| crystal | functional | energy above the hull (EAH) [meV per atom] | cohesive energy [eV atom⁻¹] | mass per unit volume [g/cm^3] |
|---|---|---|---|---|
| elpasolite Cl6Cs2EuK | r2SCAN+rVV10 | 24 | 3.65 | 3.19 |